With HSE06, we obtain for interstitial H in amorphous SnO2 (156-atom sample no. 6, Fermi level at the conduction band minimum, against ½H2) (remark: a learned potential made the glass; the activation energy is too high, to judge by measurements on In-Ga-Zn oxides) a sum of the lowest formation energy and the long-range migration barrier, charge +1 of -0.55 eV.
Calculations on interstitial H in amorphous In-Ga-Zn-O with an In:Ga:Zn atomic ratio of 2:1:2 (161-atom cell, configuration 5, Fermi energy at the conduction band edge, ½H2 reference) with r2SCAN (remark: a learned potential made the glass; the activation energy is too high, to judge by measurements) yield a sum of the lowest formation energy and the long-range migration barrier, charge +1 of -0.16 eV.